Computed values

PBEsol predicts that Mo6CoAg (Pm-3) ((001) plane strained biaxially by +0.8%) has an average volume per atom of 15 Å^3/atom. PBE gives Pt4Ni2Ge2Si (Amm2) (-3% biaxial strain in the (001) plane) a theoretical electronic band gap of 0.0 eV. SevenNet-l3i5 (machine-learned potential) predicts that ordered Ge0.5Si0.5O2 (Cmmm) has an average volume per atom of 9 Å^3/atom. PBEsol predicts that Mg3PAs (Cmme) has a formation energy from the elements of -0.5 eV atom⁻¹. LDA gives Pb3F5Br (Cmc2_1) (at a pressure of 4.5 GPa) a mh* (harmonic average over directions) of 3.218 mₑ. PBEsol gives MgZnHgTe3 (C222_1) a theoretical electronic band gap of 0.8 eV. PBEsol predicts that strontium nitride chloride (R-3m) ((0001) plane strained biaxially by +2%) has a static k value of 16. PBEsol gives FeCoPdNi (Pmmm) a lattice parameter a of 3.570 Å, a lattice constant b of 3.590 Å, a c-axis length of 3.699 Å, a ρ of 9.805 g cm⁻³ and a nearest-neighbor distance averaged over all atoms of 2.531 Å. EAM (force field) gives Fe13Co3 (P4/mmm) ((001) plane strained biaxially by -1.5%) an elastic strain energy of 2.898 meV per atom and a mean biaxial stress (tension positive) of -2.621 GPa. r2SCAN predicts that Co2Pd (P-3m1) has a DOS within ~0.2 eV of EF of 0.828 states/eV per atom, an average Fermi velocity of 3.804 10⁵ m/s, an electron spin polarization in an energy window around EF of -65.42 % and a maximum atom-resolved spin moment of 1.986 μ_B. r2SCAN+D3(BJ) gives Mg2EuCu9 (P6_3/mmc) a maximum atom-resolved spin moment of 6.662 μ_B. PBE predicts that Ag2CuAl (Pmm2) has an average volume per atom of 16 Å^3/atom.